DFT results

Ru(0001)-p(2×2)-O (θ = 1/4, hcp sites), Ru atom (in C5H5Ru; bonded to 5 C, and to O and Ru of the surface) of the adsorbed product of the step RuCp2 → Ru(C5H5)* + C5H5*, θ = 0.99 nm⁻² / RPBE ΔSCF on r2SCAN+rVV10 geometries (remark: not checked against measurements; the product may have lower forms; less sure for a transition metal in a compound) / core-level Ru 3d5/2 binding-energy shift (relative to Ru bonded to 10 C in gaseous RuCp2, after adding the adsorbate-free surface's work function): -0.94 eV
amorphous InGaZnO_x (In/Ga/Zn molar ratio 3/1/2), O atom (bonded to 1 In and 3 Zn; 3.17 Å from the defect) at an O vacancy holding two H (charge 0; as two H on metals; the missing O was bonded to 2 In and 1 Ga; nearest metals In at 1.8 Å, Ga at 2.1 Å, In at 2.4 Å, Ga at 3.1 Å and Zn at 3.4 Å) / r²SCAN (remark: not checked against measurements; a learned potential made the glass; includes a lasting rearrangement of the glass; with the core hole its sign may differ) / initial-state O 1s binding energy relative to the average for oxygen in the defect-free film: 0.11 eV / initial-state O 1s core-level shift (CLS) from the same atom's binding energy in the pristine structure: 0.12 eV
alpha-quartz GeO2 (space group P3121), vacancy of O, in its lowest form at each charge / DD-r2SCAN (remark: not checked against measurements) / E(0/2+) - E$_{VBM}$: 3.71 eV / pressure derivative of the (+2/0) level position above the valence-band maximum: 23 meV/GPa / d[E$_C$ − ε(+2/0)]/dP: 24 meV/GPa
the gas-phase dissociative electron attachment e⁻ + RhCp(CNMe) → RhCp + CNMe⁻ (as loosely held pieces), CNMe: methyl isocyanide / r2SCAN-D4//ωB97X-D3(BJ) (remark: not checked against measurements; a ground state's spin is unsure) / thermochemical threshold at 0 K: 2.37 eV
SiHI adsorbed on Si-terminated TiSi(210) (axes b < c < a) / optB88-vdW//rev-vdW-DF2 (remark: the same calculation in rev-vdW-DF2 missed its lab check) / formation energy relative to SiH$_4$(g), HI(g) and H$_2$(g): -1.78 eV
rutile stannic oxide, pair made of the Sn vacancy and F on the O site, charge -3, atom: O with 2 Sn at 1.92 to 1.95 Å, 2.2 Å from the defect / HSE06 ΔSCF on r2SCAN geometries (remark: such values missed their lab check) / O 1s core-level shift relative to the perfect crystal: -2.67 eV
pre-reaction complex of the gas-phase oxidative addition RhCl(PF₃) + N₂H₄ → Rh(NH₂)₂Cl(PF₃), triplet multiplicity / ωB97X-D3(BJ) / length of the nitrogen–nitrogen bond that breaks during the reaction: 1.43 angstrom / Mayer bond order of the nitrogen–nitrogen bond that breaks during the reaction: 1.05 / Rh–N distance for the shorter bond formed in the reaction: 2.27 angstrom / Mayer bond order (MBO) of the shorter Rh–N bond made in the reaction: 0.35 / bond distance d_Rh–N of the longer bond created by the reaction: 3.02 angstrom / Mayer bond order of the longer Rh-N bond formed in the reaction: 0.03
single Cu atom adsorbed on clean orthorhombic NiSi(010) (Pnma axes, b shortest) / transition-state theory on r2SCAN+rVV10 (remark: this method missed its lab check on barriers; the adatom is metastable, as it's lower once it enters or rearranges the surface; the thin slab distorts; the surface is metastable, as it has a lower form) / surface-diffusion hop rate per path, lowest-barrier direction, 25 °C: 550 s⁻¹ / surface-diffusion hop rate per path, lowest-barrier direction, 100 °C: 52000 s⁻¹ / surface-diffusion hop rate per path, lowest-barrier direction, 250 °C: 9.5e+06 s⁻¹ / surface-diffusion hop rate per path, lowest-barrier direction, 400 °C: 1.7e+08 s⁻¹
Pca2₁ Hf$_{0.5}$Zr$_{0.5}$O$_2$ with 9.38% Pb on cation sites, compensated by vacancies on 4.69% of O sites, stress-free, one SQS (Zr$_{15}$Hf$_{14}$Pb$_3$O$_{61}$), homogeneous switching, polar layers become spacers and spacers become polar / HSE06 on r2SCAN+rVV10 geometries (remark: not checked against measurements) / energy barrier to polarisation reversal, ΔE$_b$: 48.7 meV per formula unit
intermediate in the aqueous oxidation of the Si-Si bond of Si(SiH3)2(OH)-SiH3 (a cluster model of silicon) by H2O2, 1 further explicit water, etchant at 1 mol/L, multistep oxidation; at this point: adduct / ωB97M-V/SMD//B3LYP-D4 / Wiberg bond index (WBI) for the Si-Si bond to the departing group: 0.89 / IAO-derived charge of the silicon center: 0.67 e / q$_{IAO}$(leaving Si): 0.33 e
hydroxylated m-ZrO$_2$($\bar{1}$11), bridging OH coverage 4.5 nm⁻², HfCl4 adsorbed on a full inhibitor layer of (dimethylamino)trimethylsilane (bound by SiMe3(NMe2) + H* → SiC3H9* + C2H7N; 3.0 per nm²), 1.33 nm² supercell, gas pressure 10 Pa / transition-state theory on optB88-vdW//r2SCAN+rVV10 (remark: not checked against measurements; with estimated vibrations) / log₁₀ of the equilibrium fractional surface coverage of the undissociated molecule at 250 °C, reactions excluded: -9.0
amorphous indium zinc oxide with an atomic In:Zn ratio of 1:3, In atom (bonded to 6 O; 2.66 Å from the defect) at interstitial H (charge +1; as a hydroxyl; nearest metals Zn at 2.4 Å, Zn at 2.4 Å, Zn at 2.4 Å, In at 2.5 Å and In at 2.7 Å) / r²SCAN (remark: not checked against measurements; a learned potential made the glass; without the cell's charged background, about 0.2 eV higher per unit of positive charge; with the core hole its sign may differ) / initial-state In 1s binding energy relative to the average for indium in the defect-free film: 0.53 eV / initial-state In 1s core-level shift (CLS) from the same atom's binding energy in the pristine structure: 0.20 eV
Ru segregated at the Σ5 (210)[001] symmetric tilt grain boundary in fcc Rh, A = 0.81 nm² per solute / GGA-PBEsol (remark: the same calculation in r2SCAN missed its lab check) / ΔE$_{seg}$ for the most stable segregation site, bulk Rh substitutional reference (negative = attractive): -0.05 eV
InGaZnO$_4$ (amorphous), In atom (neighbours O at 2.07, 2.11, 2.12, 2.15 and 2.24 Å; nearest metal Zn at 3.02 Å; 4.77 Å from the defect) at an O vacancy (charge +1; the missing O was bonded to 1 In and 3 Ga; nearest metals Ga at 2.0 Å, Ga at 2.3 Å, Ga at 2.4 Å, In at 2.5 Å and Ga at 3.7 Å) / r²SCAN (remark: a learned potential made the glass; it may ionize in a larger cell; this form is never the stable one in HSE06) / site-projected s spin magnetisation (PAW sphere): 0.010 electrons / atomic p spin population (PAW sphere): 0.002 electrons / d spin density integrated over the atom's PAW sphere: 0.000 electrons
Cl occupying the oxygen site in amorphous 3:2:1 In-Ga-Zn oxide, site average, E$_F$ at the conduction-band edge, referenced to ½Cl$_2$ and ½O$_2$ / HSE06 (relaxed in HSE06) (remark: a learned potential made the glass; not checked against measurements; some of its traps are shallow in r2SCAN, and may ionise in a larger cell) / E^f (q = -1): 3.60 eV
non-crystalline Al$_2$O$_3$ with 7.2 surface OH groups per square nanometer, reaction [C2H3O2]* + WF6 → F* + [C2H3O2]WF5* at a full inhibitor layer of acetic acid (bound by AcOH + OH* → C2H3O2* + H2O; 5.4 per nm²), less one molecule per cell,, 1.11 nm² supercell, gas pressure 10 Pa / transition-state theory on rev-vdW-DF2//r2SCAN+rVV10 (remark: not checked against measurements; one patch of a glass that a learned potential made; the product can fall back, so it assumes a further step that takes 1 s; the reference layer relaxed to a lower form; the slab has a lower form; with estimated vibrations) / log10 of the site-normalised net rate (s⁻¹) at 250 °C, parallel reactions not considered: -15.4 / log10 of the site-normalised net rate (s⁻¹) at 400 °C, parallel reactions not considered: -14.9 / log10 of the site-normalised net rate (s⁻¹) at 550 °C, parallel reactions not considered: -14.6
gaseous bis(N,N'-diisopropylacetamidinato)magnesium (Mg(iPr-amd)2), C atom (bonded to 3 H and C; C-C 1.52 Å; one of 8 alike), molecule in isolation / r2SCAN on r2SCAN+rVV10 geometries / ground-state QTAIM charge of C: -0.03 e / Bader charge on C in the core-hole state, including the charge of the hole: -1.13 e / spread of the C 1s initial-state shifts across like atoms (highest minus lowest): 0.05 eV
OH-covered wurtzite ZnO(0001) with 5.6 bridging OH groups per nm², reaction O-H* + HfCl4 → O-HfCl3* + HCl (first ligand exchange), 1.08 nm² slab cell / r2SCAN+rVV10 (remark: a more strongly bound state lies off this path; the polar slab has an unscreened field) / ZPE shift of the initial-state adsorption energy (before reaction): 0.06 eV
gas-phase dissociation Al(C5Me5)Me⁻ (rearranged) → AlMe + C5Me5⁻ / ωB97M-V//ωB97X-D3(BJ) (remark: not checked against measurements) / energy change on dissociation at 0 K: 1.43 eV
SiCl4 adsorbed on bare GaAs(110), coverage 0.74 per nm², intact / r2SCAN+rVV10 (remark: at best metastable, as a reacted form is lower in r2SCAN+rVV10) / net QTAIM charge of the adsorbate: -0.02 e / adsorption-induced vacuum level shift: -0.30 eV
the gas-phase reaction La(OMe)3 + NH3 → La(NH2)(OMe)2 + MeOH / r2SCAN-D4//PBE0-D3(BJ) (remark: not checked against measurements) / enthalpy of reaction at 298 K: 89.2 kJ/mol
gaseous Mo(CH2CHCH2)I(CO)2 / ωB97X-D3(BJ) / dipole moment: 4.20 D
the reaction SiH4* → SiH3* + H* on Si-terminated C54-TiSi2(111) precovered with 4.4 CH3CH(CH3)O per nm², 1.36 nm² cell / harmonic transition-state theory on rev-vdW-DF2 (remark: this method missed its lab check on clean surfaces' barriers; the surface itself rearranges; the layer rearranges into a lower form than its reference; an adsorbed state may be short-lived; it may split as it lands; the layer has a lower arrangement that the search missed; counts from the reactant's rearranged layer; the top may be too high, as its layer is in a higher form than the reactant's; the search may have missed a lower arrangement of the layer) / log₁₀ of the forward rate constant k$_f$ (s⁻¹) at 200 °C: 3.4 / log₁₀ of the forward rate constant k$_f$ (s⁻¹) at 300 °C: 4.5 / log₁₀ of the forward rate constant k$_f$ (s⁻¹) at 400 °C: 5.2
ZrO$_2$ in the tetragonal P42/nmc phase with 6.25% tellurium substitution on the cation sublattice, zero external stress, random alloy modelled by one Zr$_{30}$Te$_2$O$_{64}$ SQS / LDA (remark: not checked against measurements) / average ion-clamped dielectric constant ε$_∞$: 5.84
neutral He atom interacting with a neutral Ge atom in vacuum, lowest electronic state found, relative to the separated-atom limit / scalar-relativistic MP2 (remark: not checked against measurements) / interaction energy at a separation of 0.7 Å: 54.35 eV / interaction energy at a separation of 0.8 Å: 33.00 eV / interaction energy at a separation of 0.9 Å: 20.27 eV / interaction energy at a separation of 1 Å: 12.66 eV / interaction energy at a separation of 1.1 Å: 8.061 eV / interaction energy at a separation of 1.2 Å: 5.253 eV
amorphous InGaZnO_x (In/Ga/Zn molar ratio 2/1/3), O atom (neighbours Ga at 1.83 Å (which has 3 O), Zn at 2.00 Å (5 O), Ga at 2.10 Å (5 O), Zn at 2.15 Å (5 O); 3.43 Å from the defect) at an O vacancy (charge +1; the missing O was bonded to 1 In, 1 Ga and 1 Zn; nearest metals Ga at 2.0 Å, Zn at 2.2 Å, In at 2.3 Å, In at 2.9 Å and Zn at 3.2 Å) / LAK on r2SCAN geometries (remark: not checked against measurements; a learned potential made the glass; this form is never the stable one in HSE06) / Fermi contact coupling A$_{iso}$ of ¹⁷O: -21.4 MHz / oxygen-17 principal hyperfine parameter A of smallest magnitude: -11.4 MHz / ¹⁷O hyperfine principal value (intermediate in magnitude): -11.5 MHz / largest-magnitude principal value of the ¹⁷O hyperfine tensor: -41.2 MHz
gas-phase reaction Si(NH2)3(NMe2) → Si(NH2)2(NMe2) + NH2 / a collision-limit estimate on PBE0-D3(BJ) (remark: not checked against measurements) / log₁₀ of the upper-bound high-pressure-limit rate coefficient in s⁻¹ at 200 °C: -29.9 / log₁₀ of the upper-bound high-pressure-limit rate coefficient in s⁻¹ at 300 °C: -21.3 / log₁₀ of the upper-bound high-pressure-limit rate coefficient in s⁻¹ at 400 °C: -15.3
Pca2₁ Hf$_{0.5}$Zr$_{0.5}$O$_2$ with 6.25% Gd on cation sites, compensated by vacancies on 1.56% of O sites, (001) layer biaxially strained by -3%, one Hf$_{15}$Zr$_{15}$Gd$_2$O$_{63}$ quasirandom cell, no configurational averaging / r2SCAN+rVV10 / effective CN of O: 3.4 / average bond distance of O to its bonded neighbors: 2.116 angstrom
substitutional S at a lattice site 4.0 Å below the stepped Mo(321) surface / RPBE on rescaled rev-vdW-DF2 geometries (remark: the same calculation in rev-vdW-DF2 missed its lab check on pure metals) / reaction energy for substituting S for Mo, consuming H$_2$S(g) and releasing H$_2$(g) and Mo(s): 1.84 eV
LaOsSi$_3$ (space group #107), cell and coordinates from the r²SCAN meta-GGA / r²SCAN / G/A (ballistic) across (001): 0.523 ×10¹⁵ S/m² / G/A (ballistic) across (100): 0.368 ×10¹⁵ S/m² / G/A (ballistic) across (110): 0.354 ×10¹⁵ S/m² / G/A (ballistic) across (101): 0.400 ×10¹⁵ S/m² / G/A (ballistic) across (111): 0.374 ×10¹⁵ S/m²
B adatom overlayer on Ir(111), simulation cell of 1.03 nm² in the surface plane / rev-vdW-DF2 / Φ at 1.0 adsorbates per nm²: 5.73 eV / average Bader charge per adsorbate at a coverage of 1.0 nm⁻²: 0.39 e / Φ at 3.9 adsorbates per nm²: 5.64 eV / average Bader charge per adsorbate at a coverage of 3.9 nm⁻²: 0.30 e / Φ at 7.8 adsorbates per nm²: 5.53 eV / average Bader charge per adsorbate at a coverage of 7.8 nm⁻²: 0.20 e
amorphous TiO2 with 4.1 OH per nm², bis(acetylacetonato)dioxomolybdenum adsorbed, 1.46 nm² cell / transition-state theory on ωB97M-V//r2SCAN+rVV10 (remark: not checked against measurements; a lower, reacted state exists; one patch of a glass that a learned potential made) / Arrhenius activation energy E$_a$,des for desorption of the intact molecule, T = 250 °C: 1.61 eV / log10 of the first-order rate constant for molecular desorption in s⁻¹ at 150 °C: 1.4 / log10 of the first-order rate constant for molecular desorption in s⁻¹ at 250 °C: 5.1 / log10 of the first-order rate constant for molecular desorption in s⁻¹ at 350 °C: 7.5 / log10 of the first-order rate constant for molecular desorption in s⁻¹ at 450 °C: 9.3